DFT results

* W3TaMo2B2P2 [Pm]: DFT (PBE) (remark: doubtful: it includes the strain energy of another functional's geometry) mixing energy relative to W3Mo3B2P2 and W3Ta3B2P2 in the Amm2 structure 8.430 meV/atom